* Ge (germanium), substitutional calcium, charge state -2, Ca relaxed off-center, resembling an interstitial–vacancy pair: PBEsol (remark: its small supercell probably lowers the symmetry; from a small supercell, whose images affect the defect strongly; the host's gap nearly or wholly closes in this functional; rough, as an atom is too loosely held to be harmonic; sensitive to a small gap between the defect's levels) longitudinal force constant between Ca and each of the 3 nearest Ge atoms neighboring it or its starting site 3.7 eV/Å², Ca–Ge stretching force constant for the 4th nearest Ge among the neighbors of Ca and of its initial site 3.4 eV/Å², Ca–Ge bond-stretching force constant (5th to 7th closest Ge atoms among the neighbours of Ca and of its original site) 1.1 eV/Å²